Computed values

ZnSe, thin (110)-oriented layer, about 8 Å thick, with Te for the outermost Se / DFT (r2SCAN) / E_vac − E_VBM: 5.25 eV